Simulation summary

We ran HSE06@PBE on In<sub>4</sub>Ga<sub>4</sub>S<sub>3</sub>Se<sub>5</sub> [P3m1, No. 156] ([1-100]–[0001] shear strain: +2.25%) and found that its calculated band gap is 1.23 eV.
When Mn<sub>2</sub>SSe [C2/m, No. 12] (under uniaxial strain of +1.6% in the [001] direction) is calculated with DFT (PBEsol), the magnetization M is 0.00 μB per atom.
When YScAlInN<sub>4</sub> [Cm, No. 8] (under uniaxial strain of +2.4% in the [001] direction) is calculated with DFT (PBE), the average electron effective mass is 0.43 m₀.
When hexagonal BaVSe<sub>3</sub> [P6<sub>3</sub>/mmc, No. 194] (-1.5% (0001) biaxial strain) is calculated with DFT (PBE), the out-of-plane strain normal to (0001) is 1.007 %.
When MoSTe [R3m, No. 160] (ε = +2% along [1-100], all other strain components zero) is calculated with PET-OMat-S+D3(BJ) (machine-learned potential), the energy difference ΔE with respect to the unstrained lattice is 4.463 meV per atom and the uniaxial stress (tension positive) is 3.638 GPa.
We ran DFT (PBEsol) on Mn<sub>2</sub>As [P4/nmm, No. 129] (FM spin arrangement) and found that its magnetization M is 1.62 μB per atom.
We ran DFT (PBE) on La<sub>2</sub>PdSiO<sub>6</sub> [P4/mmm, No. 123] and found that its D<sub>calc</sub> is 6.856 g cm⁻³, its mean nearest-neighbour (NN) spacing is 2.031 Å, its unit-cell parameter a is 3.888 Å, its length of lattice vector c is 8.146 Å and its average distance from the Pd site to its 4 nearest neighbors is 1.944 Å.
In experiments on SiC (F-43m), the band gap is 2.39 eV (3C, 298 K). We ran HSE06 hybrid DFT on β-SiC and found that its calculated band gap is 2.51 eV.
When TiCoGe [P-62m] (+1.6% biaxial strain in the (0001) plane, other dimensions held) is calculated with DFT (PBEsol), the mean nearest-neighbour (NN) spacing is 2.465 Å, the d<sub>min</sub>(Ti–first shell) is 2.614 Å and the maximum distance from Ti to its first-shell neighbors is 3.182 Å.
We ran DFT (PBE) on LaTaO4 [P-4m2] and found that its calculated band gap is 2.05 eV.
When beta-Sn<sub>3</sub>N<sub>4</sub> is calculated with DFT-LDA (remark: doubtful: it includes the strain energy of another functional's geometry), the E<sub>form</sub> is 0.05 eV/atom.
When TiCoNi<sub>2</sub>Si<sub>8</sub> [Cmmm, No. 65] is calculated with DFT (PBEsol), the average volume per atom is 13.8 Å3/atom.